Calculated properties

| compound | space group | case | functional | remark | result |
|---|---|---|---|---|---|
| amorphous Si$_{3}$N$_{4}$ surface with 4.3 NH$_{2}$ nm⁻² and 4.3 NH nm⁻² | - | AlCl3 adsorbed, 1.16 nm² cell | r²SCAN+rVV10 | one patch of a glass that a learned potential made; the slab has a lower form | shortest aluminum–nitrogen distance, from the molecule to the surface 1.91 Å; shortest chlorine–hydrogen distance, from the molecule to the surface 2.43 Å; maximum Al-Cl bond strain in the molecule on adsorption 4 %; q$_{Bader}$ of the adsorbed molecule -0.03 e |
| single Ti atom adsorbed on free-standing pentagonal PdSe$_{2}$ monolayer | - | - | HSE06 | the spin is unsure; such sites, shapes and spins missed their lab check | total spin moment, charge state 0 0.0 μB |
| a-SiBCN containing 8 at.% H (Si$_{28}$B$_{24}$N$_{54}$C$_{8}$H$_{10}$ cell) | - | reaction B-C + NH3 → B-NH2 + H-C of one molecule with one B-C bond, at one 1.62 Å bond picked as typical, with the attacked B bonded to 2 N and 1 C, and the leaving C to 3 B and 1 Si at angles of 104°, 113° and 133° to the bond, at the transition state | r²SCAN+rVV10 | the glass is a bond-switching model | q$_{Bader}$(attacked B) 2.28 e; AIM charge on the departing carbon atom -2.52 e; Bader charge of the nitrogen from the molecule -1.51 e; net atomic charge of the transferred H from Bader analysis 0.41 e |
| elemental silicon-I | - | Ta interstitial (Ta$_{i}$), charge +1, spin 1, about C3v symmetry, nucleus: Si with 4 Si at 2.34 to 2.46 Å and 1 Ta at 2.81 Å, 2.81 Å from the atom with the most spin, mean of 3 alike | r²SCAN on HSE06 geometries | the ground state is unsure; sensitive to the k-mesh | spin-up minus spin-down electron count in the atom's Voronoi cell 0.060 electrons |
| H⁺ release from aqueous [Mn(OH)(H$_{2}$O)$_{5}$]⁺ with elimination of H$_{2}$O to form dissolved [Mn(OH)$_{2}$(H$_{2}$O)$_{3}$] | - | - | PBE0-D3(BJ)/SMD//B3LYP-D4 with no outer waters and a literature proton hydration energy | the same calculation in ωB97M-V/SMD missed its lab check; the method's mean absolute error on like measurements is 4.1 log units | acid dissociation constant (pKa) at 25 °C 12.5 |
| rutile titania | - | Ag interstitial (Ag$_{i}$) | r2SCAN | - | QTAIM charge of the Ag atom with the defect in the +3 charge state 1.15 e |
| atomic N adsorbed on fluorinated bixbyite Y2O3(111), with 3.1 bridging F per nm² | - | coverage 0.52 per nm² | r²SCAN+rVV10 | not checked against measurements; a bond of the surface opens | E$_{ads}$ (negative for stable adsorption) -1.87 eV; adsorption energy per half N$_{2}$ molecule consumed, free N$_{2}$ as reference 2.93 eV |
| adsorbed layer of O atoms on Al-terminated Al$_{3}$Ti(110) | - | 1.4 nm² cell | optB88-vdW//rev-vdW-DF2 | not checked against measurements; the surface itself rearranges; lies above a mixture of thinner and denser layers in rev-vdW-DF2; may be far too high, as forms that rebuild the surface were set aside | average formation energy per adsorbate with respect to O$_{2}$ gas, 12.9 adsorbates/nm² -4.53 eV; average formation energy per adsorbate with respect to O$_{2}$ gas, 15.0 adsorbates/nm² -4.55 eV; average formation energy per adsorbate with respect to O$_{2}$ gas, 17.1 adsorbates/nm² -4.57 eV |
| Zr$_{3}$Al$_{4}$C$_{6}$ | R$\bar{3}$m, No. 166 | r2SCAN structure | PBEsol | - | ballistic conductance per unit area across the (0001) plane 0.0778 ×10¹⁵ S/m²; ballistic conductance per unit area across the (10$\bar{1}$0) plane 0.270 ×10¹⁵ S/m²; ballistic conductance per unit area across the (11$\bar{2}$0) plane 0.276 ×10¹⁵ S/m²; ballistic conductance per unit area across the (10$\bar{1}$1) plane 0.269 ×10¹⁵ S/m² |
| amorphous HfO$_{2}$ surface at a coverage of 6.7 OH per nm² | - | Si atom (bonded to 3 C and Cl) of intact adsorbed SiMe3Cl, coverage 0.84 per nm² | r²SCAN ΔSCF on r²SCAN+rVV10 geometries | its lab check passed, but had no case like this; one small patch, and a learned potential made the glass | Si 2p3/2 core-electron binding energy (CEBE) from the adsorbate-free substrate's vacuum level on a scale anchored to one measured line 106.22 eV |
| rutile SnO2 | P42/mnm | interstitial W | DD-RSH-CAM | a lower state may be missing; a charge may not be stable; the guest may have taken a host atom's site; this method missed its lab check on levels | zero-phonon line for hole capture in charge state +4 2.14 eV; Franck-Condon shift d$_{FC}$ for capture of a hole by a center of charge +4 2.21 eV; avg. phonon energy (h⁺ capture at q = +4) 50 meV; classical hole capture barrier from the configuration coordinate diagram (initial charge +4) 0.00 eV |
| amorphous In-Ga-Zn-O (In:Ga:Zn = 3:1:1) | - | O atom (bonded to 3 In and 1 Zn; 3.28 Å from the defect) at interstitial H (charge +1; as a hydroxyl; nearest metals Ga at 2.5 Å, Zn at 2.6 Å, In at 2.7 Å, In at 2.9 Å and In at 3.1 Å) | r2SCAN | such values missed their lab check; a learned potential made the glass | C_Q(¹⁷O) 3.58 MHz; asymmetry parameter η of the electric field gradient tensor 0.85 |
| w-Al$_{0.75}$Sc$_{0.25}$N:La with La at 16.7% of cation sites | - | (0001) film at +1% biaxial strain, one quasi-random Al28Sc12La8N48 cell | LDA | the same calculation in r2SCAN+rVV10 missed its lab check | kt² 19.0 % |
| fragmentation of gaseous Ga(OH$_{2}$) into Ga⁻ and H$_{2}$O upon electron attachment | - | - | B2GP-PLYP-D3(BJ)//ωB97X-D3(BJ) | not checked against measurements; an atom's spin-orbit lowering may be too small | E$_{th}$ (thermochemical, 0 K) 0.02 eV |
| adsorbate-free Ir(111) | - | C atom (bonded to H, 2 C and Ru; one of 7 alike) of intact adsorbed Ru(EtCp)2, coverage 0.98 per nm² | r²SCAN ΔSCF on r²SCAN+rVV10 geometries | not checked against measurements; partly dissociated, with a bond stretched by over 18%; at best metastable, as a reacted form is lower | C 1s core-level shift (CLS), vacuum-aligned by adding the adsorbate-free surface's work function, referenced to C bonded to H, 2 C and Ru in an isolated Ru(EtCp)2 molecule (heavy-neighbour distances 1.43, 1.43 and 2.18 Å) 0.35 eV; initial-state part of the C 1s shift (relative to C bonded to H, 2 C and Ru in gaseous Ru(EtCp)2, 1.43, 1.43 and 2.18 Å from its heavy neighbours, after adding the adsorbate-free surface's work function) 2.24 eV; final-state (screening) part of the C 1s shift (relative to C bonded to H, 2 C and Ru in gaseous Ru(EtCp)2, 1.43, 1.43 and 2.18 Å from its heavy neighbours, after adding the adsorbate-free surface's work function) -1.89 eV |
| interstitial H in amorphous In-Zn oxide (In:Zn = 1:5) | - | 150-atom sample no. 4 | r²SCAN + transition-state theory | a learned potential made the glass; the activation energy is too high, to judge by measurements | activation energy for defect diffusion (charge +1, 100–400 °C) 0.97 eV; log D$_{0}$ (base 10, D$_{0}$ in cm²/s) from the Arrhenius relation D = D$_{0}$ exp(-E$_{a}$/kT), q = +1, 100 to 400 °C -3.1 |